Relaxed structures from a DFT study of the gas-phase protolysis SiH2Cl2 + CH3C(O)OH → SiH2ClOC(CH3)(O) + HCl

They can include metastable forms and fragments. Learned potentials proposed many of the starting structures.

A free molecule (2 C, 1 Cl, 5 H, 2 O and 1 Si atoms, singlet), relaxed in ωB97X-D3(BJ):
11
pbc="F F F"
C -0.976 -1.372 -1.071
H -0.564 -2.32 -1.437
H -1.841 -1.558 -0.418
H -1.326 -0.758 -1.914
C 0.073 -0.617 -0.308
O 1.213 -0.978 -0.117
O -0.363 0.565 0.183
Si 0.811 1.42 1.042
H 1.217 0.686 2.252
H 1.924 1.815 0.163
Cl -0.168 3.116 1.626
